Task: estimate the HSE06 on r2SCAN geometries result for an O atom (bonded to 2 In and 2 Zn; 3.32 Å from the defect) at interstitial H (charge +1; as a hydroxyl; nearest metals In at 2.5 Å, Zn at 2.5 Å, Zn at 2.5 Å, Ga at 2.8 Å and Zn at 3.1 Å) in non-crystalline InGaZnO4 (remark: such values missed their lab check; a learned potential made the glass).
Answer: quadrupole coupling C_Q of ¹⁷O 0.81 MHz